Computed values

HSE06 on r2SCAN geometries predicts that an O atom (bonded to 2 In and 1 Zn; 3.56 Å from the defect) at interstitial H (charge +1; as a hydroxyl; nearest metals In at 2.6 Å, In at 2.6 Å, In at 3.0 Å, Ga at 3.0 Å and Zn at 3.3 Å) in amorphous InGaZnO4 of low density (4.75 g/cm³) (remark: such values missed their lab check; a learned potential made the glass) has a quadrupole coupling C_Q of ¹⁷O of 5.17 MHz.